Within PBEsol on r2SCAN geometries, an extra Ni atom in amorphous silicon oxycarbide with 9% C and no H (charge +1, Fermi level at mid-gap, mean over cells' lowest sites) (remark: not checked against measurements; the glass is a bond-switching model) is found to have a heat of solution relative to bulk Ni of 2.86 eV and an E_sol vs. isolated Ni atom of -2.60 eV.
A defect pair of a substitutional Si impurity at the Ge site and a substitutional N impurity at the O site (SiGe–NO) in rutile GeO₂ (charge 0, spin 1/2, about C2v symmetry, nucleus: N with 1 Si at 1.89 Å and 2 Ge at 1.93 Å, part of the defect and with the most spin) was studied in r2SCAN on HSE06 geometries (remark: in a test radical the isotropic part was over 25% off the all-electron value), where its a_iso(¹⁴N) equals 60.2 MHz and its ¹⁴N dipolar HFCC A_dip (A∥ = A_iso + 2A_dip) equals 41.9 MHz.
the gas-phase protolysis SiH(CH3)(NH2)2 + NH3 → SiH(NH2)3 + CH4 was studied in PBE0-D3(BJ)//ωB97X-D3(BJ), where its enthalpy of reaction at 298 K equals -65.9 kJ mol⁻¹.
Within ωB97X-D3(BJ), gaseous Te(NEt2)(OH)⁺ (doublet, cation of: (diethylamido)(hydroxo)tellurium) (remark: the ion is at best metastable) is found to have a Hirshfeld partial charge on tellurium of 0.64 e, a Hirshfeld charge on the NEt2 ligand of 0.40 e, a Hirshfeld charge of the hydroxo ligand of -0.04 e, a Hirshfeld spin density on Te of 0.44, a Hirshfeld α − β electron population on the N(CH₂CH₃)₂ ligand of 0.53 and a Hirshfeld spin population on the hydroxo ligand of 0.03.
Within r2SCAN, a substitutional Mg impurity at the vanadium site (Mg(V)) in VN [P6̄m2] (remark: not checked against measurements; a structure wasn't relaxed in its final electronic state) is found to have a heat of solution of magnesium (references: bulk Mg and bulk V) of 3.01 eV.
Within HSE06, a defect pair of a substitutional Sn impurity at the Hf site and a substitutional Ba impurity at the Hf site (SnHf–BaHf) in baddeleyite-type HfO₂ (charge-state-specific ground-state geometry) (remark: not checked against measurements) is found to have a relaxation volume in charge state -2 with the Fermi level at the valence band maximum of 21.7 Å^3, a relaxation volume ΔV_rel of the -2 charge state, Fermi energy at the conduction band edge of 21.6 Å^3, a strain derivative of the defect formation energy, dE_f/dε, for biaxial tension in the (001) plane, q = -2, EF at the VBM of -397 meV/% and a linear coefficient of E_f(ε) for uniaxial stress in the [100] direction, ε > 0 in tension, charge state -2, εF at the VBM of -207 meV/%.
Within DD-r2SCAN, As on Si's site next to interstitial H in 4H-SiC [P63mc] (on the hexagonal site of Si, net spin 0 μB at charge +2 and 1 μB at charge +1, in a metastable form at charge +1) (remark: one charge is never the lowest (negative U); the pair isn't bound at some charges; from an extrapolated curve; such values missed their lab check) is found to have a relaxation energy in charge state +1, from the equilibrium geometry of charge state +2 of 1.49 eV.
A defect pair of an In monovacancy and a substitutional S impurity at the P site (VIn–SP) in ZB InP (charge 0, spin 1, about Cs symmetry, nucleus: P with 3 In at 2.52 to 2.53 Å, 3.99 Å from the atom with the most spin) was studied in PBEsol on HSE06 geometries (remark: the ground state is unsure; the isotropic part lacks core polarization; in a test radical the isotropic part was over 25% off the all-electron value), where its isotropic hfcc a(³¹P) equals 119 MHz and its ³¹P anisotropic hyperfine coupling constant b (A∥ = a + 2b) equals 13.5 MHz.
Within r2SCAN+rVV10 with HSE06 band edges, a substitutional Gd impurity at the Mo site (GdMo) in 2H-MoTe₂ (remark: this method missed its lab check) is found to have a maximum stable charge state of 0.00 e.
One triplet O2 molecule in amorphous-phase Al₃O₃N (guest in the most stable position of one cell, its centre 2.43 Å from the nearest atom of the empty glass, nearest guest–host pair O–O at 2.54 Å) was studied in r2SCAN+rVV10 (remark: not checked against measurements; a learned potential made the glass; bonds of the glass change; the search can miss sites where the gas takes an electron or reacts), where its incorporation energy E_inc (free-gas reference, negative means bound) equals 0.70 eV and its change in zero-point energy on dissolution equals 0.05 eV.
aluminum- and titanium-doped Pca2_1 Hf₀.₅Zr₀.₅O₂ with the two dopants on 6.25% and 3.12% of the cation sites respectively and 1.56% of the O sites vacant for charge compensation (fully relaxed, single Zr₁₅Hf₁₄Al₂TiO₆₃ SQS) was studied in HSE06, where its mean static dielectric constant at fixed strain equals 26.4, its κ along the long axis a (static, fixed strain) equals 20.0, its ε22(0), electronic plus ionic, at fixed strain equals 27.6 and its static dielectric constant along the polar c axis at fixed strain equals 31.5.
Within r2SCAN on HSE06 geometries, a defect pair of a substitutional Ga impurity at the Hf site and a substitutional F impurity at the O site (GaHf–FO) in ZrHfO₄ [Pc] (polar orthorhombic phase, Hf and Zr in alternate (001) planes, charge -1, spin 1/2, on the O site with 2 Hf and 1 Zr at a mean 2.11 Å, about C1 symmetry, nucleus: O with 1 Ga at 1.98 Å, 2 Zr at 2.15 to 2.21 Å and 1 Hf at 2.21 Å, 1.98 Å from the atom with the most spin) (remark: this charge is never the stable one) is found to have a ¹⁷O NQCC of 1.35 MHz and a site spin magnetisation (Voronoi-cell integration) of 0.054 electrons.
A substitutional Au impurity at the Ti site (AuTi) in rhombohedral TiBaO₃ [R3m] was studied in DD-RSH-CAM, where its zero-phonon line for electron capture in charge state -1 equals 2.70 eV, its relaxation energy for electron capture in charge state -1 equals 1.75 eV, its average vibrational quantum for electron capture by a centre of charge -1 equals 74 meV, its S (Huang–Rhys, lower bound) for e⁻ capture at q = -1 equals 23.6, its classical barrier for nonradiative electron capture in the -1 charge state equals 0.13 eV and its PL band maximum ħω_max for radiative capture of a CBM electron in charge state -1 equals 0.95 eV.
The band of the rock of CH3 bonded to N (the 3rd highest in wavenumber of 3 such; 2 modes per cell) at the reacting site after the step SiMe3(NMe2) → SiMe3* + NMe2* on Ga₂O₃(010) (β phase, clean surface) (cell area 1.4 nm²) was studied in PBEsol (remark: such values missed their lab check in r2SCAN+rVV10; the product may have lower forms), where its harmonic vibrational frequency (intensity-weighted average) equals 1102 cm-1.
An O atom (bonded to 4 Zn; 3.06 Å from the defect) at an O vacancy (charge 0; the missing O was bonded to 2 In and 2 Zn; nearest metals Zn at 1.4 Å, In at 1.8 Å, Zn at 1.9 Å, In at 2.5 Å and In at 3.5 Å) in a-InGaZnO (In:Ga:Zn = 2:1:3) was studied in HSE06 on r2SCAN geometries (remark: such values missed their lab check; a learned potential made the glass), where its ¹⁷O quadrupole coupling constant (C_Q) equals 3.10 MHz.
the aqueous cleavage of the Ge-F bond of Ge(OH)3-F by HF (3 further explicit waters, etchant at 1 mol/L, an alternative to the lowest path found, associative path) was studied in ωB97M-V/C-PCM//B3LYP-D4 (remark: this method missed its lab check), where its maximum Gibbs energy rise from the reactants or any minimum to a later transition state at 25 °C equals 35.3 kJ mol⁻¹.
Within r2SCAN+rVV10, a single B adatom on bare MgO(100) is found to have a nearest O neighbor distance at the minimum-energy binding site of 1.37 Å, a height h at the preferred adsorption site, above the top atom of the clean surface of 1.38 Å, a Bader charge in the ground-state adsorption site of 0.11 e and an unsigned Hirshfeld spin moment of the adatom in its ground-state adsorption site of 0.48 μ_B.
Within HSE06 + transition-state theory with a kT/h prefactor, Si_2O≡Si dangling bond near the Si(001)/HfSiO₄ interface (0.7 Å into the Si from interface 1, the upper (001) face of Si against HfSiO4, total charge +1, reaction: Si-H + H in a bond of the channel → bare Si + H2) (remark: one path at one site in one model; the reactants have a lower arrangement; this method missed its lab check) is found to have a log10 of the forward rate constant (s⁻¹) from the ZPE-corrected barrier at 125 °C of 1.9 and a log10 of the forward rate constant (s⁻¹) from the ZPE-corrected barrier at 400 °C of 6.6.
An O atom (bonded to 1 In and 2 Ga; to 2 In and 2 Ga without the defect; 2.34 Å from the defect) at interstitial H (charge +1; as a hydroxyl; nearest metals Ga at 2.4 Å, Ga at 2.5 Å, Ga at 2.9 Å, In at 3.0 Å and Ga at 3.1 Å) in non-crystalline In-Ga oxide of metal composition In:Ga = 1:5 was studied in HSE06 on r2SCAN geometries (remark: such values missed their lab check; a learned potential made the glass; includes a lasting rearrangement of the glass), where its ¹⁷O quadrupole coupling constant (C_Q) equals 4.40 MHz.
Within r2SCAN+rVV10, a gain peak (mostly the O-H stretch of OH bonded to Si) in the infrared difference spectrum (after less before, reacting groups only, field normal to the surface, 20 cm-1 line width) of the step O-HfCl3* + HCOOH → O-HfCl2(O2CH)* + HCl (earlier: HfCl4 binds at O-H and loses Cl as HCl) on α-cristobalite SiO₂(101) slab bearing 4.9 single silanols (≡Si-OH) per square nanometer of surface (cell area 1.6 nm²) (remark: not checked against measurements; the product may have lower forms) is found to have an increase in IIR per cell, reported as one line of the same peak amplitude of 5.7 km/mol.
Within ωB97M-V/SMD//B3LYP-D4, the H₃PO₄-induced splitting of the Si–N bond in a water-solvated silicon nitride cluster (SiF₃-N(SiH₃)₂) (microsolvated by 2 extra waters, 1 mol/L etchant, associative route) (remark: this method missed its lab check) is found to have a free energy ΔG at 25 °C of transition state 4 (formation of the Si-O bond) relative to the free reactants of 36.0 kJ mol⁻¹, a Gibbs free energy of the fourth intermediate (adduct) relative to the separated reactants at 25 °C of -1.1 kJ mol⁻¹, a TS5 Gibbs free energy w.r.t. reactants at infinite separation (H transfer, 25 °C) of -0.8 kJ mol⁻¹, a relative free energy ΔG of the adduct IM5 at 25 °C (separated reactants taken as zero) of -9.0 kJ mol⁻¹, a Gibbs energy of the sixth transition state relative to the separated reactants (Si-N breaks and H transfer, 25 °C) of 15.3 kJ/mol and a ΔGPC relative to isolated reactants (T = 25 °C) of -19.8 kJ mol⁻¹.
Within RPBE//rev-vdW-DF2, the reaction HCOOH* → HCOO* + H* on Rh(111) precovered with 1.9 (MeCp) per nm² (1.57 nm² cell) (remark: any barrier to entering the layer is left out) is found to have a TS energy vs. gas-phase reactant of 0.44 eV.
Within HISS, O vacancy close to the Ge(001)/GeO₂ interface (0.6 Å into the amorphous GeO2 from interface 1, total charge 0, reaction: among the atoms of Ge-Ge + NH3, a step that breaks N-H and forms Ge-H) (remark: one path at one site in one model; an end point may not be fully relaxed; not checked against measurements) is found to have a formation energy of the final state from the neutral site and gas-phase NH₃ of -0.44 eV.
Within rev-vdW-DF2, the band of the antisymmetric deformation of CH3 bonded to N (the lower in wavenumber of 2 such; one mode per cell) at the reacting site after the step SiMe3(NMe2) → SiMe3* + NMe2* on clean Cu(111) (cell area 0.9 nm²) (remark: such values missed their lab check in r2SCAN+rVV10; the product may have lower forms) is found to have a harmonic frequency ω of 1369 cm-1.
Within PBEsol on HSE06 geometries, a defect pair of a substitutional O impurity at the N site and a substitutional B impurity at the Al site (ON–BAl) in 2H-AlN (charge 0, spin 1/2, about Cs symmetry, nucleus: Al with 4 N at 1.87 to 1.92 Å, 3.09 Å from the atom with the most spin, mean of 2 alike) is found to have a site spin magnetisation (Voronoi-cell integration) of 0.014 electrons.
Within RPBE on r2SCAN+rVV10 geometries, Re/1T-PtS₂ monolayer with one upper-face S monovacancy (one Re atom, no substrate) (remark: not checked against measurements; the saddle is unconfirmed; a trap on the path costs more to leave; from below, a trap on the path costs more to leave) is found to have a ΔE‡ for downward passage through the sheet, relative to the landing site on the upper face of 3.16 eV and a through-sheet diffusion barrier from below, starting at the landing site of 0.68 eV.
Within r2SCAN+rVV10//rev-vdW-DF2, SiH₂I₂* → SiH₂I* + I* on a RuSi(110) slab (CsCl type, Ru/Si-terminated) with a preadsorbed I coverage of 5.1 nm⁻² (surface cell area 0.97 nm²) (remark: the same calculation in rev-vdW-DF2 missed its lab check on clean surfaces' barriers; the barrier may be too low, as DFT didn't follow the whole path; it binds differently on the clean surface; the clean surface's value is doubtful) is found to have a ΔΔE_TS (covered − clean, each vs. gas phase) of 2.16 eV.
fluorine-doped α-Ga₂O₃, R-3c, with F substituting for 1.04% of the O atoms (6.5×10²⁰ /cm³) (neutral dopants on a regular lattice, r2SCAN cell of the dopant-free crystal) was studied in r2SCAN (remark: not checked against measurements), where its SOC-induced change in EF − E_CBM (undoped host, rigid-band approximation, same electron concentration) equals 0.000 eV.
interstitial hydrogen in amorphous indium hafnium oxide (In:Hf = 5:1) (mean across 4 OH sites, each with 2 In and 1 Hf next to its O, Fermi level at the bottom of the conduction band, with respect to ½H₂) was studied in HSE06 (remark: a learned potential made the glass; not checked against measurements), where its ΔEf (charge +1) equals -0.71 eV.
A Ti monovacancy (VTi) in rutile TiO₂ (total magnetization (μB): 0 for q = -2, 1 for q = -3, metastable minimum for q = -3) was studied in HISS (remark: one charge is never the lowest (negative U); depends on the cell's size; the host also self-traps holes; such barriers missed their lab check, and real ones can be far lower), where its classical thermal barrier for hole capture from the 1D configuration-coordinate model, starting charge state -3 equals 1.21 eV.
Within r2SCAN ΔSCF, an In atom (with a share of the trapped electrons; neighbours O at 2.14, 2.18, 2.23, 2.32 and 2.45 Å; nearest metal In at 3.03 Å; 2.69 Å from the defect) at interstitial H (charge -1; as a hydroxyl; nearest metals In at 2.6 Å, In at 2.7 Å, In at 2.7 Å, In at 3.0 Å and In at 3.1 Å) in amorphous In-Zn oxide (In:Zn = 5:1) (remark: not checked against measurements; a learned potential made the glass; it may ionize in a larger cell; metals trap two of the electrons, and in HSE06 such forms are almost never as stable as charge +1; includes a lasting rearrangement of the glass; without the cell's charged background, about 0.2 eV higher per unit of positive charge) is found to have an In 3d BE shift vs. mean In BE of the defect-free film of -0.55 eV.
Within PW6B95-D3(BJ)//ωB97X-D3(BJ), the gas-phase ligand exchange Ti(N(CH3)2)3Cp + AlCl3 → Ti(N(CH3)2)3Cl + AlCpCl2 (remark: not checked against measurements) is found to have an enthalpy of reaction at 298 K of -4.3 kJ mol⁻¹.